DFT results

TiNi2Pt (P4/mmm), -3% biaxial strain in the (001) plane | EAM (force field) | E(ε) − E(0): 8.153 meV/atom | direction-averaged in-plane stress σ_ip (positive for tension): -3.551 GPa
TiSn3SSe7 (P3m1), +1.5% biaxial strain in the (0001) plane | rVV10 | E(ε) − E(0): 3.797 meV/atom | direction-averaged in-plane stress σ_ip (positive for tension): 1.536 GPa
N3Ti2Y (I4/mmm, No. 139), +1% isotropic strain within the (001) plane | TM | E(ε) − E(0): 3.209 meV/atom | direction-averaged in-plane stress σ_ip (positive for tension): 4.905 GPa
α-tungstia (P4/ncc, No. 130), -0.75% [001] uniaxial strain | PET-OMAD-S (machine-learned potential) | E(ε) − E(0): 0.464 meV/atom | σ (uniaxial, tension positive): -1.475 GPa
NiTi (P31m, No. 157), -2% [0001] uniaxial strain | EAM (force field) (remark: doubtful) | E(ε) − E(0): 4.221 meV/atom | σ (uniaxial, tension positive): -4.940 GPa
Au4Ti (I4/m, No. 87), +2% biaxial (001) strain at constant perpendicular cell length | optPBE-vdW | E(ε) − E(0): 11.52 meV/atom | direction-averaged in-plane stress σ_ip (positive for tension): 5.036 GPa
monoclinic benzene (C6H6) (P21/c), +3% biaxial strain in the (001) plane | rVV10 | E(ε) − E(0): 0.619 meV/atom | direction-averaged in-plane stress σ_ip (positive for tension): 0.349 GPa
Mn4NiTa5 (P4/mmm, No. 123), +3% isotropic strain within the (001) plane | GAM | E(ε) − E(0): 30.37 meV/atom | direction-averaged in-plane stress σ_ip (positive for tension): 11.32 GPa